Simulation summary

Crystal & System & Method & Remark & Result \\
\hline
Ir(111) with a quarter monolayer of O adsorbed at fcc hollows in a (2×2) pattern & surface O atom (bonded to 3 Ir, and to B of the adsorbate; level with the adsorbate-free surface's top heavy atom) beside intact adsorbed BMe3, surface concentration Γ = 0.98 nm⁻² & r2SCAN on r2SCAN+rVV10 geometries & - & Bader charge of O (ground state) -0.97 e; Bader charge of O (with the core hole, counting its charge) -0.73 e \\
substitutional defect Sb_S in an unsupported GaS sheet one monolayer thick & - & rev-vdW-DF2 & - & most stable charge with Fermi level in mid gap -1 e \\
clean TiN(100) & band of the N-Hf stretch of Hf bonded to three Cl and N (mixed with the Ti-N stretch of N bonded to Hf and five Ti; one mode per cell) at the reacting site after the step HfCl4 → HfCl3* + Cl*, 1.2 nm² surface cell & rev-vdW-DF2 & such values missed their lab check in r2SCAN+rVV10; the product may have lower forms & harmonic wavenumber 582 cm-1 \\
gaseous Fe(dmbd)(CO)3 & name: tricarbonyl(2,3-dimethylbutadiene)iron & G0W0@ωB97X-D3(BJ)//ωB97X-D3(BJ) & not checked against measurements & binding energy of occupied level 1 (counted from the highest, with levels of like energy grouped) 8.0 eV; binding energy of occupied level 2 (counted from the highest, with levels of like energy grouped) 8.4 eV; binding energy of occupied level 3 (counted from the highest, with levels of like energy grouped) 8.6 eV; binding energy of occupied level 4 (counted from the highest, with levels of like energy grouped) 8.9 eV; binding energy of occupied level 5 (counted from the highest, with levels of like energy grouped) 9.1 eV; binding energy of occupied level 6 (counted from the highest, with levels of like energy grouped) 10.9 eV \\
monoclinic gallium oxide & H–Zr complex (H_i–Zr_Ga), charge 0, at a 6-fold site of Ga, Cs symmetry, local vibrational mode: the highest of 3 & r2SCAN meta-GGA & - & share of the mode's kinetic energy (on the defect's H) 0.95; share of the mode's kinetic energy (on an O 2.15 Å from the defect's H, the higher in share of 2 such) 0.02; share of the mode's kinetic energy (on an O 2.15 Å from the defect's H, the lower in share of 2 such) 0.02 \\
Si(100)-(2×1), with one F on each dimer atom & C atom (bonded to 3 H and C; one of 2 alike) of intact adsorbed AlMe2(OiPr), coverage 0.85 per nm² & r2SCAN on r2SCAN+rVV10 geometries & at best metastable, as a reacted form is lower & Bader charge of C (ground state) 0.01 e; Bader charge of C (with the core hole, counting its charge) -1.11 e; adsorbate's gain of Bader electrons with the core hole (which overstates the charge transfer) 0.10 \\
B segregant at the Σ11 (113)[1-10] STGB in fcc Au & solute coverage of one atom per 0.71 nm² & GGA-PBEsol & only its sign in r2SCAN was checked against measurements & Rice-Wang change in the work of separation per solute atom (negative if embrittling) (solute at its most stable site on either fracture surface) -0.29 eV \\
bare Cu(100) & ordered monolayer of the thiol C11H22S (R-SH → RS* + ½ H2, R = undec-10-enyl), 3.94 molecules per nm², 1 per cell & rev-vdW-DF2 & without the metal adatoms that real thiolates bind & number of gauche bonds in the tails 0 per cell; mean number of bonds to the surface 4 per molecule; mean bond length from the molecule's S to the surface's Cu 2.40 Å \\